Computed values

tetragonal Cs2Cu2HfSe4 [P4_2/mcm, tetragonal] by PBE -> E_f -1.0 eV/atom
orthorhombic sodium manganese(III) oxide [Pnma, orthorhombic] by r2SCAN+U -> E_f -2.0 eV/atom
trigonal Rb3S2Se [P31m, trigonal] by r2SCAN+rVV10 -> E_f -1.1 eV/atom
Li2Cr3VO8 [P4332] by r2SCAN+U -> E_f -2.4 eV/atom